{"compound": "GaAlTe3", "space_group": "Imm2, orthorhombic", "system": "superlattice, 1/1 stacking", "method": "LDA (VWN)", "average electron effective mass [m_e]": 0.33}
{"compound": "ordered Na2Si0.5Ge0.5O3", "space_group": "Cm, monoclinic", "system": "superlattice, 2/2 stacking", "method": "LDA", "average electron effective mass [m_e]": 0.46}
{"compound": "BaHOCl", "space_group": "P63mc, hexagonal", "method": "HSE06", "average electron effective mass [m_e]": 0.43}
{"compound": "Na2GeO3", "space_group": "Cmc21, orthorhombic", "method": "r2SCAN", "average electron effective mass [m_e]": 0.43}
{"compound": "MgCaSrH6", "space_group": "P3m1, trigonal", "system": "superlattice, 1/1 stacking", "method": "PBEsol", "remark": "doubtful", "average electron effective mass [m_e]": 0.45}
{"compound": "ScAgCdP2", "space_group": "P3m1", "method": "r2SCAN", "average electron effective mass [m_e]": 0.60}
{"compound": "ordered SrMg0.5Zn0.5PF", "space_group": "P-4m2, tetragonal", "system": "superlattice, 1/1 stacking", "method": "PBEsol", "average electron effective mass [m_e]": 0.37}
{"compound": "Hg2Cd2Mg2S4TeSe", "space_group": "Cm, monoclinic", "system": "superlattice, 2/2 stacking", "method": "r2SCAN", "average electron effective mass [m_e]": 0.14}
{"compound": "CaAsH", "space_group": "R3m, rhombohedral", "method": "HSE06", "average electron effective mass [m_e]": 0.34}
{"compound": "BiSr2Br", "space_group": "R-3m, rhombohedral", "method": "mBEEF", "average electron effective mass [m_e]": 0.23}
{"compound": "YAuO2", "space_group": "P63/mmc", "method": "r2SCAN", "average electron effective mass [m_e]": 0.47}
{"compound": "In2SeSH2", "space_group": "Pm", "system": "2 + 2 superlattice", "method": "rev-vdW-DF2", "average electron effective mass [m_e]": 0.27}
{"compound": "Ca4SrBaSeTe5", "space_group": "Cm, monoclinic", "system": "superlattice, 1/1 stacking", "method": "PBEsol", "remark": "doubtful", "average electron effective mass [m_e]": 0.34}
{"compound": "Si2Ge2N4SO", "space_group": "Cm, monoclinic", "system": "superlattice, 1/1 stacking", "method": "PBEsol", "average electron effective mass [m_e]": 0.42}
{"compound": "ordered Ga2Se2Te0.5S0.5", "space_group": "Imm2, orthorhombic", "system": "superlattice, 1/1 stacking", "method": "BEEF-vdW", "remark": "doubtful", "average electron effective mass [m_e]": 0.20}
{"compound": "HfGeO4", "space_group": "I41/amd, tetragonal", "method": "PBEsol", "average electron effective mass [m_e]": 0.45}